Simulation summary

At the ωB97M-V//ωB97X-D3(BJ) level, gaseous MoCl3(PMe3)⁻ (anion of: trichloro(trimethylphosphine)molybdenum) shows a 2S+1 (ground state) of 5.

According to ωB97M-V//PBE0-D3(BJ), gaseous PdBr has a ground-state 2S+1 of 2.

According to ωB97M-V//ωB97X-D3(BJ), gaseous RhBr4⁻ (anion of: rhodium tetrabromide) (remark: a ground state's spin is unsure) has a 2S+1 (ground state) of 3.

According to ωB97M-V//ωB97X-D3(BJ), gaseous HfCp⁻ (anion of: (cyclopentadienyl)hafnium) (remark: more diffuse functions might bind the anion more) has a 2S+1 (ground state) of 3.

According to ωB97M-V//ωB97X-D3(BJ), gaseous RuCl4 (remark: a ground state's spin is unsure) has a multiplicity of the electronic ground state of 1.

According to ωB97M-V//ωB97X-D3(BJ), gaseous Hf(NMe2)(OMe)⁻ (anion of: (dimethylamido)(methoxo)hafnium) (remark: more diffuse functions might bind the anion more) has a 2S+1 (ground state) of 2.

At the ωB97M-V//ωB97X-D3(BJ) level, gaseous N2O (name: nitrous oxide) shows a 2S+1 (ground state) of 1.

According to ωB97M-V//ωB97X-D3(BJ), gaseous MoCl(NCMe) (name: (acetonitrile)chloromolybdenum) (remark: a ground state's spin is unsure) has a 2S+1 (ground state) of 6.

At the ωB97M-V//PBE0-D3(BJ) level, gaseous Si(NMe2)2 shows a ground-state 2S+1 of 1.

At the ωB97M-V//ωB97X-D3(BJ) level, gaseous TaMe2 (name: dimethyltantalum) shows a 2S+1 (ground state) of 2.

According to ωB97M-V//ωB97X-D3(BJ), gaseous TiCpCl (name: chloro(cyclopentadienyl)titanium) has a 2S+1 (ground state) of 3.

At the ωB97M-V//ωB97X-D3(BJ) level, gaseous RuBr2 (name: ruthenium dibromide) shows a 2S+1 (ground state) of 5.